First-principles data

Formula	Symmetry	Theory	Average electron effective mass [m_e]
Br2 I2 Pb1 Sn1	Pm	DFT (LDA)	0.39
Ga4TeSe3	P3m1	PBE+D3(BJ)	0.09